Simulation summary

BeCdHgSe3 (space group P3m1), (11-20) surface, 8.1 Å film by HSE06 -> computed energy gap 2.20 eV
PdAu (space group R-3m), Cd at the Au position (CdAu), +0.8% (0001) biaxial strain ({111} of the parent cubic lattice), 1 out of 16 replaced by PBEsol -> lattice constant a 2.840 Å, unit cell dimension c 13.59 Å, mean distance between the dopant and its 12 nearest neighbours 2.824 Å, atomic volume change ΔΩ/Ω0 -0.084 %
2H-carborundum (10-10) (space group P63mc), 13.3 Å slab, dangling bonds saturated with H by PBE -> electron affinity (EA) 2.32 eV
Al3P2As (010) (space group Imm2), slab thickness = 17.6 Å by r²SCAN -> valence band maximum below the vacuum level 5.72 eV
NiAs-type CrTe (space group P63/mmc), (11-20) surface, 6.0 Å film by PBE -> WF 4.06 eV
Zr6PtGa2 (space group P-62m), neutral vacant Zr site (VZr) (14-fold site), 27-atom cell, μi = μi(pure element) by PET-OMat-S (machine-learned potential) -> E_f 2.06 eV
LaScCo2Te2 (space group P-4m2) by PBEsol (remark: doubtful: it includes the strain energy of another functional's geometry) -> E_mix (ref. ScCoTe and LaCoTe, both F-43m) 71.09 meV/atom
magnesium telluride (MgTe) (space group F-43m), (110) face, slab thickness = 6.9 Å by HSE06 -> electron affinity (EA) 3.17 eV